First-principles data

formula; symmetry; system; functional; heat of formation [eV per atom]
orthorhombic BNi₂PTa₂; Pmn2₁; NM calculation; GGA-PBE; -0.69